## one H atom captured in an O vacancy in a-InGaZnO_x (In:Ga:Zn = 2:1:2), averaged across sites
DD-PBE0 results
remark: a learned potential made the glass; not checked against measurements; leaves out levels buried in the valence band, so may be too shallow; some of its traps are shallow in r2SCAN, and may ionise in a larger cell
filled KS defect level vs. CBM, q = -1: -1.54 eV

## interstitial H in amorphous In-Zn oxide (In:Zn = 1:5), mean over sites
r2SCAN meta-GGA results
remark: a learned potential made the glass; not checked against measurements; leaves out levels buried in the valence band, so may be too shallow; some of its traps are shallow in r2SCAN, and may ionise in a larger cell
filled Kohn-Sham defect level relative to the conduction band minimum (charge -1, as a hydroxyl beside two trapped electrons): 0.01 eV

## one H atom captured in an O vacancy in a-InGaZnO_x (In:Ga:Zn = 2:1:3), averaged across sites
DD-PBE0 results
remark: a learned potential made the glass; not checked against measurements; leaves out levels buried in the valence band, so may be too shallow; some of its traps are shallow in r2SCAN, and may ionise in a larger cell
filled KS defect level vs. CBM, q = -1: -1.36 eV

## H_i in amorphous InGaZnO4 with a low mass density of 5.53 g/cm³, averaged across sites
HISS results
remark: a learned potential made the glass; not checked against measurements; leaves out levels buried in the valence band, so may be too shallow; some of its traps are shallow in r2SCAN, and may ionise in a larger cell
filled Kohn-Sham defect level relative to the conduction band minimum (charge -1, as a hydroxyl beside two trapped electrons): -1.50 eV

## one H atom captured in an O vacancy in a-InGaZnO_x (In:Ga:Zn = 5:1:6), averaged across sites
r2SCAN meta-GGA results
remark: a learned potential made the glass; not checked against measurements; leaves out levels buried in the valence band, so may be too shallow; some of its traps are shallow in r2SCAN, and may ionise in a larger cell
filled KS defect level vs. CBM, q = -1: 0.00 eV

## one H atom captured in an O vacancy in a-InGaZnO_x (In:Ga:Zn = 1:1:4), averaged across sites
r2SCAN meta-GGA results
remark: a learned potential made the glass; not checked against measurements; leaves out levels buried in the valence band, so may be too shallow; some of its traps are shallow in r2SCAN, and may ionise in a larger cell
filled KS defect level vs. CBM, q = -1: -0.12 eV

## interstitial H in amorphous In-Ga-Zn oxide (In:Ga:Zn = 2:3:1), mean over sites
r2SCAN meta-GGA results
remark: a learned potential made the glass; not checked against measurements; leaves out levels buried in the valence band, so may be too shallow; some of its traps are shallow in r2SCAN, and may ionise in a larger cell
filled Kohn-Sham defect level relative to the conduction band minimum (charge -1, as a hydroxyl beside two trapped electrons): -0.43 eV

## interstitial hydrogen in amorphous indium gallium zinc oxide (In:Ga:Zn = 3:1:2), averaged across sites
HISS results
remark: a learned potential made the glass; not checked against measurements; leaves out levels buried in the valence band, so may be too shallow; some of its traps are shallow in r2SCAN, and may ionise in a larger cell
filled Kohn-Sham defect level relative to the conduction band minimum (charge -1, as a hydroxyl beside two trapped electrons): -0.99 eV

## interstitial H in amorphous In2O3, mean over sites
HSE06 hybrid DFT results
remark: a learned potential made the glass; not checked against measurements; leaves out levels buried in the valence band, so may be too shallow; some of its traps are shallow in r2SCAN, and may ionise in a larger cell
filled Kohn-Sham defect level relative to the conduction band minimum (charge -1, as a hydroxyl beside two trapped electrons): -0.48 eV

## one H sitting in an O vacancy of amorphous In-Ga oxide having In:Ga = 1:1, averaged across sites
HISS results
remark: a learned potential made the glass; not checked against measurements; leaves out levels buried in the valence band, so may be too shallow; some of its traps are shallow in r2SCAN, and may ionise in a larger cell
filled KS defect level vs. CBM, q = -1: -1.59 eV

## an O vacancy holding one H in amorphous In-Ga oxide (In:Ga = 1:2), mean over sites
HSE06 (relaxed in HSE06) results
remark: a learned potential made the glass; not checked against measurements; leaves out levels buried in the valence band, so may be too shallow; some of its traps are shallow in r2SCAN, and may ionise in a larger cell
filled KS defect level vs. CBM, q = -1: -1.23 eV

## one H atom captured by and sitting in an O vacancy of amorphous Ga2O3, averaged across sites
DD-PBE0 results
remark: a learned potential made the glass; not checked against measurements; leaves out levels buried in the valence band, so may be too shallow
filled KS defect level vs. CBM, q = -1: -3.14 eV

## interstitial H in amorphous In-Ga-Zn oxide (In:Ga:Zn = 5:1:3), mean over sites
HSE06 (relaxed in HSE06) results
remark: a learned potential made the glass; not checked against measurements; leaves out levels buried in the valence band, so may be too shallow; some of its traps are shallow in r2SCAN, and may ionise in a larger cell
filled Kohn-Sham defect level relative to the conduction band minimum (charge -1, as a hydroxyl beside two trapped electrons): -0.69 eV

## oxygen vacancy in amorphous In–Ga–Zn–O (In:Ga:Zn = 4:2:3), averaged across sites
DD-PBE0 results
remark: a learned potential made the glass; may be too deep; leaves out levels buried in the valence band, so may be too shallow; some of its traps are shallow in r2SCAN, and may ionise in a larger cell
filled KS defect level vs. CBM, q = 0: -1.84 eV

## one H atom captured in an O vacancy in a-InGaZnO_x (In:Ga:Zn = 3:1:1), averaged across sites
DD-PBE0 results
remark: a learned potential made the glass; not checked against measurements; leaves out levels buried in the valence band, so may be too shallow; some of its traps are shallow in r2SCAN, and may ionise in a larger cell
filled KS defect level vs. CBM, q = -1: -1.39 eV

## one H atom captured in an O vacancy in a-InGaZnO_x (In:Ga:Zn = 1:4:1), mean over 3 sites with 1 In + 1 Ga + 1 Zn around the site
HSE06 hybrid DFT results
remark: a learned potential made the glass; not checked against measurements; leaves out levels buried in the valence band; some of its traps are shallow in r2SCAN, and may ionise in a larger cell
filled KS defect level vs. CBM, q = -1: -0.86 eV

## interstitial H in amorphous In-Ga-Zn oxide (In:Ga:Zn = 1:2:1), mean over sites
r2SCAN meta-GGA results
remark: a learned potential made the glass; not checked against measurements; leaves out levels buried in the valence band, so may be too shallow; some of its traps are shallow in r2SCAN, and may ionise in a larger cell
filled Kohn-Sham defect level relative to the conduction band minimum (charge -1, as a hydroxyl beside two trapped electrons): -0.53 eV

## oxygen vacancy in amorphous In–Ga–Zn–O (In:Ga:Zn = 1:3:6), average of 3 sites, O surrounded by 2 Ga + 1 Zn
HSE06 hybrid DFT results
remark: a learned potential made the glass; probably too shallow; leaves out levels buried in the valence band; some of its traps are shallow in r2SCAN, and may ionise in a larger cell
filled KS defect level vs. CBM, q = 0: -2.13 eV

## oxygen vacancy in amorphous In–Ga–Zn–O (In:Ga:Zn = 1:1:2), average of 4 sites, O surrounded by 2 In + 2 Zn
HSE06 hybrid DFT results
remark: a learned potential made the glass; probably too shallow; leaves out levels buried in the valence band; some of its traps are shallow in r2SCAN, and may ionise in a larger cell
filled KS defect level vs. CBM, q = 0: -1.30 eV

## one H atom captured in an O vacancy in a-InGaZnO_x (In:Ga:Zn = 4:1:1), averaged across sites
HSE06 (relaxed in HSE06) results
remark: a learned potential made the glass; not checked against measurements; leaves out levels buried in the valence band, so may be too shallow; some of its traps are shallow in r2SCAN, and may ionise in a larger cell
filled KS defect level vs. CBM, q = -1: -0.81 eV

## one H sitting in an O vacancy of amorphous Ga-Zn oxide having Ga:Zn = 1:5, averaged across sites
HSE06 (relaxed in HSE06) results
remark: a learned potential made the glass; not checked against measurements; leaves out levels buried in the valence band, so may be too shallow; some of its traps are shallow in r2SCAN, and may ionise in a larger cell
filled KS defect level vs. CBM, q = -1: -0.99 eV